Simulation summary

With GGA-PBEsol, we obtain for AgF6KPt (space group P312) (remark: without LO-TO splitting) a highest zone-center phonon of 566 cm-1.